crystal; space group; system; functional; remark; substitutional energy [eV]
InVO4-I; -; titanium atom occupying an indium lattice site (site 2 of 2), 1 in 4; r2SCAN+D3(BJ); -; -3.28
wurtzite InP; P63mc; arsenic atom occupying a phosphorus lattice site, 1 in 18; SevenNet-l3i5 (machine-learned potential); -; -0.11
beta-HgS; -; sodium atom occupying a mercury lattice site, 1 in 16; r2SCAN; -; -0.92
Ca4MgIn3; R-3m; silver atom occupying a magnesium lattice site, 1 in 4; PBEsol; -; -0.17
PdNiSb; F-43m; Ge substituting for Sb, 1 in 8; PBEsol; -; 0.42
Mg14YSn; Amm2; cadmium atom occupying a magnesium lattice site (site 4 of 7), 1 in 42; LDA; doubtful: it includes the strain energy of another functional's geometry; -0.38
Co2FeSi; Fm-3m; palladium atom occupying an iron lattice site, 1 in 8; PBEsol; -; 0.35
Mg2Cu3Ge; P63/mmc; nickel atom occupying a copper lattice site, 1 in 18; r2SCAN; -; -0.30
ordered GaP0.875As0.125; P3m1; zinc atom occupying a gallium lattice site (site 6 of 8), 1 in 24; r2SCAN; -; 0.85
In6NP5; Pmm2; germanium atom occupying an indium lattice site (site 4 of 4), 1 in 12; N12; doubtful: it includes the strain energy of another functional's geometry; 0.56
Pd5Ge; C2/m; platinum atom occupying a palladium lattice site (next to 2 Ge and 9 Pd), 1 in 30; r2SCAN; -; 0.11
MnRhCoGe; F-43m; platinum atom occupying a rhodium lattice site, 1 in 8; LDA; doubtful: it includes the strain energy of another functional's geometry; 0.54
GaAl5P6; P31m; germanium atom occupying a phosphorus lattice site (site 2 of 3), 1 in 18; HSE06; doubtful: it includes the strain energy of another functional's geometry; 2.96
Ba2VN3; Cmcm; phosphorus atom occupying a nitrogen lattice site (6-fold site), 1 in 18; HSE06; doubtful: it includes the strain energy of another functional's geometry; 0.68
Al6C3N2; R-3m; Mo substituting for Al (next to 3 C), 1 in 18; GAM; doubtful: it includes the strain energy of another functional's geometry; 2.02
ZrTiMoIr; F-43m; hafnium atom occupying a titanium lattice site, 1 in 8; PET-OMat-S (machine-learned potential); -; 0.01